DFT results

formula & space group & case & method & remark & surface energy [J m-2] \\
\hline
NaSrAs & P-62m & (11-20) surface & r²SCAN & may be polar & 0.73 \\
Ag6GeO4(SO4) & I41/amd & (112) surface & r²SCAN & - & 0.54 \\
Fe$_2$Rh$_3$Zn & P-3m1, trigonal & (10-13) facet & r²SCAN & - & 2.35 \\
K3Ta4N8 & P-4 & (001) surface & r²SCAN & - & 1.33 \\